zircon-type ZrSiO4, P–H defect pair (P_Si–H_i), charge -1, spin 1/2, about C1 symmetry, nucleus: O with 1 Si at 1.61 Å and 2 Zr at 2.19 to 2.20 Å, 2.2 Å from the atom with the most spin
functional: r²SCAN on HSE06 geometries
remark: this charge is never the stable one; in a test radical the isotropic part was over 25% off the all-electron value
isotropic ¹⁷O hyperfine coupling a: 1.58 MHz
axial ¹⁷O hyperfine coupling b (A∥ = a + 2b): -1.23 MHz

a free-standing (110) film of 6 cation layers cut from tetragonal (P42/nmc) ZrO2, indexed on a 3.6 × 3.6 × 5.2 Å cell, with 3 H2O taken up on each face per 26 Å² cell
functional: one-shot HSE06 on r²SCAN+rVV10 orbitals and geometries
remark: the same calculation in r2SCAN+rVV10 missed its lab check; the bare film is only metastable
energy change from the bare film (per H2O taken up, negative if favorable): -1.183 eV

wurtzite BeO in #186, As incorporated on the O sublattice (As_O), neutral charge state, 1 unpaired electron, defect concentration 1 × 10²⁰ cm⁻³
functional: r²SCAN + T-matrix and Boltzmann transport
remark: this method missed its lab check; leaves out scattering by the defect's spin or reorientation
mean phonon-defect scattering rate (3 THz): 22 ns⁻¹
mean phonon-defect scattering rate (4 THz): 220 ns⁻¹
mean phonon-defect scattering rate (6 THz): 330 ns⁻¹
mean phonon-defect scattering rate (8 THz): 210 ns⁻¹
mean phonon-defect scattering rate (12 THz): 160 ns⁻¹
mean phonon-defect scattering rate (16 THz): 190 ns⁻¹

cubic BN (F-43m) with Se at 3.12% of the N positions and a dopant density of 2.7 × 10²¹ /cm³, periodic dopants in charge state q = 0, undoped lattice parameters from r2SCAN, w/o SOC
functional: HSE06 on r²SCAN geometries
remark: not checked against measurements
dopant scattering potential for electrons (rms matrix element times cell volume, between states 1.74 Å⁻¹ apart and 0.00 eV from the band edge): 58 eV Å³

zinc-blende InP in F-43m, C on P's site next to P on In's site, charge -1, atom: In with 1 C at 2.32 Å and 3 P at 2.58 to 2.59 Å, 2.3 Å from the defect
functional: HSE06 ΔSCF on r²SCAN geometries
remark: such values missed their lab check, which had only other elements; one k-point can split like atoms by about 0.3 eV
core-level In 3d binding-energy shift (relative to the perfect crystal): -0.12 eV

monoclinic HfO2, Al–Nb defect pair (Al_Hf–Nb_Hf), charge -1, spin 1/2, about C1 symmetry, nucleus: Al with 6 O at 1.85 to 2.11 Å, part of the defect, 3.77 Å from the atom with the most spin
functional: DD-PBE0 on HSE06 geometries
quadrupole coupling eQVzz/h of ²⁷Al: -3.04 MHz
net spin on the atom (in its Voronoi cell): 0.001 electrons

a-SiO2 with OH:Si = 1:6 (Si36O75H6 cell), reaction Si-OH + CH3OH → Si-OCH3 + H2O of one molecule with one Si-OH bond, scissile bond 1.61 Å, one site picked for a low-lying TS, Si reaction center bound to 4 O, departing O bound to 1 H and 1 Si at 120° from the scissile bond
functional: PBE0-D3(BJ) on r²SCAN+rVV10 geometries
remark: the same calculation in r2SCAN+rVV10 missed its lab check on reaction energies; the glass is a bond-switching model
reaction energy (from the free gas and the empty glass, with the by-product removed to the gas, negative if favourable): -0.08 eV

gas-phase dissociative ionization e⁻ + HfCl(NMe2) → HfCl + NMe2⁺ (rearranged) + 2 e⁻
functional: ωB97M-V//ωB97X-D3(BJ)
remark: not checked against measurements; the spin-orbit correction may lower a closed shell slightly too much
thermochemical threshold energy at 0 K: 9.79 eV

amorphous oxide of Ga and Zn in the atomic ratio 1:2, Zn atom (with a share of the trapped electrons; neighbours O at 1.93, 1.95 and 2.47 Å; nearest metal Zn at 2.51 Å; 1.41 Å from the defect) at an O vacancy (charge 0; the missing O was bonded to 1 Ga and 3 Zn; nearest metals Zn at 1.4 Å, Zn at 1.8 Å, Zn at 1.8 Å, Ga at 3.2 Å and Zn at 3.2 Å)
functional: DFT (r2SCAN)
remark: not checked against measurements; a learned potential made the glass; includes a lasting rearrangement of the glass; with the core hole its sign may differ
initial-state Zn 1s binding-energy shift (relative to its element's mean in the defect-free film): 0.63 eV
initial-state Zn 1s binding-energy shift (relative to the same atom without the defect): 1.15 eV

α-cristobalite SiO2(101) with 4.9 single silanols per nm², band of the bend of CH bonded to two C (mixed with the C-C stretch of CH bonded to two C; the highest in wavenumber of 8 such; one mode per cell) at the reacting site after the step O-H* + SiPh(OMe)3 → O-SiPh(OMe)2* + MeOH, 1.6 nm² cell
functional: rev-vdW-DF2
remark: such values missed their lab check in r2SCAN+rVV10; the product may have lower forms
harmonic wavenumber: 1421 cm-1

thermal ALD of MoSi2 on Mo/Si-terminated tetragonal MoSi2(110) from MoH2Cp2, then SiH3N(CH3)2, doses: 10 Pa for 2 s then 100 Pa for 10 s, with 5 s purges
functional: a mean-field microkinetic model on r²SCAN+rVV10//rev-vdW-DF2 (worse than guessing on published processes)
remark: this model missed its lab check; the precursor already loosens a ligand as it lands; the model has no sink for the precursor's carbon, so any that stays limits growth; no growth of MoSi2, with solid C favoured; that may be false, as this functional puts deposition too far uphill
net Mo growth per cycle (200 °C): 0.00 atoms/nm²
net Si growth per cycle (200 °C): 0.00 atoms/nm²
net Mo growth per cycle (300 °C): 0.00 atoms/nm²
net Si growth per cycle (300 °C): 0.00 atoms/nm²
net Mo growth per cycle (400 °C): 0.0055 atoms/nm²
net Si growth per cycle (400 °C): 0.011 atoms/nm²

gas-phase dissociative electron attachment e⁻ + PtMe3(NH2) → PtMe2(NH2) + CH3⁻
functional: CCSD(T)//ωB97X-D3(BJ)
remark: not checked against measurements
thermochemical threshold energy at 0 K: 2.03 eV

gas-phase dissociation TeH(hmds) → Te(hmds) + H, hmds: bis(trimethylsilyl)amido
functional: B2GP-PLYP-D3(BJ)//ωB97X-D3(BJ)
remark: not checked against measurements
bond dissociation energy at 0 K: 2.46 eV

neutral Ta–O bond hydrolysis in TaO(OH)2–OTaO(OH)2 (Ta2O5 cluster model) in water, hydrolysis, 1 extra explicit water, pure water
functional: PBE0-D3(BJ)/SMD//B3LYP-D4
remark: this method missed its lab check; rough, as its top isn't a saddle; the metal has fewer neighbors than in many solids, so may react far more easily than its film; the metal may hold too few waters; ωB97M-V's barriers on metals are below measured ones; forms with a further bridge, which can be much lower, were left out
Gibbs energy barrier at 25 °C (largest rise from the reactants or any minimum reached first): 46.6 kJ/mol
log10 of the Eyring rate per bond in s⁻¹ (25 °C, in pure water): 4.6

the reaction CH2CHCHCH2* → CH2CHCHCH* + H* on Rh(100)
functional: rev-vdW-DF2
remark: this method missed its lab check
activation barrier from the adsorbed reactant: 0.51 eV
energy of the transition state relative to the gas-phase reactant: -2.21 eV

α-Al2O3 in R-3c, S on O's site, charge +1, spin 1/2, about C2 symmetry, nucleus: O with 4 Al at 1.83 to 1.98 Å, 2.91 Å from the atom with the most spin, mean of 2 alike
functional: hybrid DFT (HSE06)
remark: this charge is never the stable one
principal ¹⁷O hyperfine value (smallest in size): -0.12 MHz
principal ¹⁷O hyperfine value (middle in size): -0.15 MHz
principal ¹⁷O hyperfine value (largest in size): -6.79 MHz
core-polarization part of the isotropic ¹⁷O hyperfine coupling: 1.61 MHz

monoclinic ZnGaInO4 in #10, W–F defect pair (W_In–F_i), Ga and Zn ordered in rows, charge +1, spin 1/2, on the In site with 6 O at a mean 2.19 Å, about Cs symmetry, nucleus: W with 6 O at 1.74 to 2.08 Å, part of the defect and with the most spin
functional: PBEsol on HSE06 geometries
remark: transition-metal guests' couplings missed their lab check; sensitive to the k-mesh; much of the isotropic part may be the PAW potential's error; the PAW potential made test molecules' isotropic parts too large; the orbital term is left out, and may be large; the isotropic part lacks core polarization
isotropic ¹⁸³W hyperfine coupling a: -45.0 MHz

interfacial Ag in the Ir(111)/Ti-TiN(111) coincidence interface (Ti-terminated TiN), Γ = 1/1.02 atoms/nm², 16:13 interface supercell, twisted by 13.9°, TiN lattice strained 0.8% and 0.8%
functional: DFT-PBEsol
remark: the same calculation in r2SCAN missed its lab check; an idealized interface, with no sites tried inside the TiN; the conductor would break within itself first
Rice-Wang change in the work of separation per solute atom (negative if embrittling) (solute on the TiN fracture surface): -1.32 eV

intermediate in the aqueous cleavage of the Ge-O bond of Ge(OH)3-OSiH3 (a cluster model of SiGe's oxide) by F⁻, 2 further explicit waters, etchant at 1 mol/L, associative path; at this point: adduct
functional: ωB97M-V/SMD//B3LYP-D4
Ge-O Wiberg bond order (bond to the leaving group): 0.56
intrinsic atomic orbital charge on the central Ge: 1.75 e
intrinsic atomic orbital charge on the leaving O: -0.99 e
Ge-F Wiberg bond order (new bond): 0.46

amorphous phase of In-Ga-Zn-O with 3:2:1 cation stoichiometry, In atom (neighbours O at 2.05, 2.11, 2.11, 2.13 and 2.28 Å; nearest metal Ga at 2.84 Å; 2.27 Å from the defect) at an O vacancy (charge +2; the missing O was bonded to 1 In, 2 Ga and 1 Zn; nearest metals In at 2.3 Å, Ga at 2.3 Å, Ga at 2.4 Å, Zn at 2.9 Å and Ga at 3.0 Å)
functional: DFT (r2SCAN)
remark: such values missed their lab check, which had only other elements; a learned potential made the glass
quadrupole coupling C_Q of ¹¹⁵In: 285 MHz
field-gradient asymmetry η: 0.36

amorphous oxide of Ga and Zn in the atomic ratio 5:1, O atom (neighbours Ga at 1.80 Å (which has 4 O), Ga at 1.83 Å (5 O), Zn at 2.07 Å (4 O)), pristine structure from quench run 4
functional: r²SCAN ΔSCF
remark: not checked against measurements; a learned potential made the glass
core-level O 1s binding-energy shift (relative to its element's mean in the defect-free film): -0.15 eV

hydrogen-covered Si(001) (2×1 reconstruction, lateral strain −1.5%), neutral In atom on Si's site, 2.29 nm² surface cell
functional: HSE06-D3(BJ)//r²SCAN+rVV10
remark: r2SCAN+rVV10 missed its lab check; its electronic state is in doubt
segregation energy from the ninth atomic layer to the top atomic layer (negative if favourable): -0.45 eV
segregation energy from the ninth atomic layer to the second atomic layer (negative if favourable): -0.21 eV
segregation energy from the ninth atomic layer to the third atomic layer (between the dimer rows) (negative if favourable): -0.43 eV
segregation energy from the ninth atomic layer to the third atomic layer (under a dimer row) (negative if favourable): 0.11 eV
segregation energy from the ninth atomic layer to the fourth atomic layer (between the dimer rows) (negative if favourable): -0.28 eV
segregation energy from the ninth atomic layer to the fourth atomic layer (under a dimer row) (negative if favourable): 0.25 eV

GaAs, vanadium incorporated on the Ga sublattice, charge -1, spin 3/2, about C3v symmetry, nucleus: As with 3 Ga at 2.42 to 2.44 Å and 1 V at 2.51 Å, 2.51 Å from the atom with the most spin, mean of 3 alike
functional: r²SCAN on HSE06 geometries
remark: the isotropic part lacks core polarization; in a test radical the isotropic part was over 25% off the all-electron value
isotropic ⁷⁵As hyperfine coupling a: -40.8 MHz
axial ⁷⁵As hyperfine coupling b (A∥ = a + 2b): -3.32 MHz

single Fe atom on freestanding monolayer 1H-WSe2 with an O_Se substitutional defect in the upper face
functional: r²SCAN+rVV10
remark: this method missed its lab check
binding energy (at its deepest site, against the free atom, positive if bound): 1.59 eV
energy relative to the free atom (at the transition state for passing through): -0.18 eV
energy relative to bulk Fe (at its deepest site): 3.30 eV
energy relative to bulk Fe (at the transition state for passing through): 4.70 eV
energy relative to an adatom on the pristine sheet (at its deepest site): -0.30 eV
energy relative to an adatom on the pristine sheet (at the transition state for passing through): 1.10 eV

SiI3OCH(CH3)2(ads) → CH3CH(CH3)O(ads) + SiI3(ads) on C54-TiSi2(131), Si/Ti-terminated, Miller indices referred to axes a < b < c
functional: RPBE//rev-vdW-DF2
remark: an adsorbate has partly split; it probably has a faster way to split
activation barrier from the adsorbed reactant: 0.42 eV

the transition state of the gas-phase protolysis ScCp2Cl + HCl → ScCpCl2 + CpH, singlet path
functional: ωB97X-D3(BJ)
magnitude of the imaginary frequency: 1008 cm-1
total Hirshfeld charge on the first reactant's atoms: 0.03 e

Si(100)-(2×1) with two Cl atoms per dimer, one at each end, C atom (in C4H11O3P; bonded to 3 H and C) of reacted BuPO3H2 (bonded to the surface, from which Cl came loose), adsorbed at a surface density of 0.42 × 10¹⁴ per cm²
functional: HSE06 ΔSCF on r²SCAN+rVV10 geometries
remark: not checked against measurements; other products may be lower
core-level C 1s binding-energy shift (relative to C bonded to 3 H and C in gaseous BuPO3H2): -0.40 eV

H3O⁺-assisted hydrolysis of Ga(OH)F(H2O)–NHGa(OH)2(H2O) (a cluster mimicking GaN) at the Ga–N bond in water, microsolvated by 3 additional H2O, c(etchant) = 1 mol/L, bond hydrolysis
functional: B3LYP-D4/C-PCM
remark: this method missed its lab check; the metal has fewer neighbors than in many solids, so may react far more easily than its film; the metal may hold too few waters; ωB97M-V's barriers on metals are below measured ones; forms with a further bridge, which can be much lower, were left out
Gibbs energy rise at 25 °C (between the two points that set ωB97M-V's barrier): 64.4 kJ/mol

wurtzite GaN in P63mc, Fe on Ga's site next to a vacancy of Ga, net spin 5 μB at charge -1 and 6 μB at charge -2
functional: HISS
remark: may be a broken-symmetry spin state; the spin is unsure; from an extrapolated curve; such barriers missed their lab check, and real ones can be far lower
classical capture barrier from the configuration-coordinate curves (hole capture at charge -2): 1.39 eV

OH⁻-induced Si-O bond cleavage of the Si(CH2CH2CF3)(OH)2-OSiH3 cluster (low-k film or silane monolayer model) in aqueous solution, associative attack at 1 molar etchant, with 3 more water molecules included explicitly
functional: ωB97M-V/SMD//B3LYP-D4
remark: this method missed its lab check
gas-phase electronic part of the Gibbs energy barrier at 25 °C: 53.7 kJ/mol
continuum solvation part of the Gibbs energy barrier at 25 °C: -2.7 kJ/mol
zero-point part of the Gibbs energy barrier at 25 °C: -3.5 kJ/mol
thermal enthalpy part of the Gibbs energy barrier at 25 °C: -1.3 kJ/mol
entropic (-TΔS) part of the Gibbs energy barrier at 25 °C: 3.6 kJ/mol

AlN, Mo incorporated on the Al sublattice (Mo_Al), charge 0, spin 1/2, about Cs symmetry, nucleus: Al with 4 N at 1.88 to 1.89 Å, 3.13 Å from the atom with the most spin, mean of 2 alike
functional: PBEsol on HSE06 geometries
remark: the ground state is unsure
quadrupole coupling eQVzz/h of ²⁷Al: -2.20 MHz
net spin on the atom (in its Voronoi cell): 0.007 electrons

surface reaction SiH2I2_ad → SiHI2_ad + H_ad on Si-terminated WSi2(112) (tetragonal phase) in the presence of 12.9 coadsorbed O per nm², 1.24 nm² surface supercell
functional: optB88-vdW//rev-vdW-DF2
remark: the same calculation in rev-vdW-DF2 missed its lab check on clean surfaces' barriers; the surface itself rearranges; it may split as it lands; may include a further rebuilding of the surface
activation barrier from the adsorbed reactant: 1.35 eV